Computed values

F₆MnNiZn [No. 102], temperature: 300 by Boltzmann equation in r2SCAN+U -> average phonon linewidth-to-frequency ratio at 300 K from the Boltzmann transport equation with r2SCAN+U 2.64 %, off-diagonal share of the phonon thermal conductivity at 300 K in an r2SCAN+U BTE calculation 10.17 %
Cu3PdO4 [Cmmm], temperature: 300 by Boltzmann equation in r2SCAN+U -> average phonon linewidth-to-frequency ratio at 300 K from the Boltzmann transport equation with r2SCAN+U 0.65 %, off-diagonal share of the phonon thermal conductivity at 300 K in an r2SCAN+U BTE calculation 0.38 %
Fe₂Ga₂LiO₈Rh [No. 96], temperature: 300, grain: 50 by Boltzmann equation in r2SCAN+U -> average phonon linewidth-to-frequency ratio at 300 K from the Boltzmann transport equation with r2SCAN+U 1.42 %, off-diagonal share of the phonon thermal conductivity at 300 K in an r2SCAN+U BTE calculation 3.20 %
MoO₄Tl₂ [No. 5], temperature: 300 by Boltzmann equation in r2SCAN+U -> average phonon linewidth-to-frequency ratio at 300 K from the Boltzmann transport equation with r2SCAN+U 55.8 %